First-principles data

r2SCAN predicts that the complex formed by antisite Si on the Hf sublattice and a missing O atom in zircon-type HfSiO4 (q = +2, point group Cs) has a mean distance from Si to 6 O neighbours (for the defect's Si, 96-site cell) of 1.874 Å and a net spin moment of 0 μB. RPBE at r2SCAN's lattice gives the complex formed by Si replacing Al and Sr replacing La in rhombohedral LaAlO3 (space group No. 167) (defect charge 0, C1 point symmetry) a mean distance from Si to 6 O neighbours (for the defect's Si) of 1.820 Å. HSE06 at r2SCAN's lattice predicts that Si replacing In in cubic In2O3 (defect charge +1, S6 point symmetry) (remark: further local modes may be missing) has a mean distance from Si to 6 O neighbours (for the defect's Si) of 1.865 Å.